First-principles data

According to DFT-r2SCAN, 15R-carborundum (under 5 GPa pressure) has a ΔV/V_0 of -2.086 %.